DFT results

Task: estimate the PBEsol result for HgZn2Te3 (P3m1).
Answer: bulk modulus 47 GPa

Q: What does PBEsol give for W7Ag (C2/m)?
A: The bulk modulus is 295 GPa.

Task: estimate the PBEsol result for SrLuZn2Si2 (P-3m1).
Answer: bulk modulus 72 GPa

Experiment gives InN (wurtzite, P63mc) a bulk modulus of 140 GPa (300 K, adiabatic, derived from measured elastic constants).
Task: estimate the r2SCAN result for cubic indium nitride.
Answer: bulk modulus 140 GPa

Task: estimate the MACE-MPA-0 (machine-learned potential) result for MnFe2Co (R-3m).
Answer: bulk modulus 136 GPa

Task: estimate the AM05 result for CsNa2P (Pmmn).
Answer: bulk modulus 15 GPa

Task: estimate the PET-OMAD-S (machine-learned potential) result for ordered Ba0.375Sr0.625Si2 (Pm).
Answer: bulk modulus 34 GPa

Task: estimate the SevenNet-l3i5 (machine-learned potential) result for Pb2ZrNbO6 (R3m).
Answer: bulk modulus 123 GPa

Task: estimate the PBEsol result for ordered BaTe0.2Se0.8 (Immm).
Answer: bulk modulus 38 GPa

Q: What does PET-MAD-S 1.6+D3(BJ) (machine-learned potential) give for CsPbSe3 (P-1)?
A: The bulk modulus is 15 GPa.

Task: estimate the PBEsol result for ordered Sn0.5Ge0.5S0.5Te0.5 (R3m).
Answer: bulk modulus 45 GPa

Task: estimate the PBEsol+D3(BJ)-ATM result for ZnSnF6 (zinc hexafluorostannate) (Fm-3m).
Answer: bulk modulus 90 GPa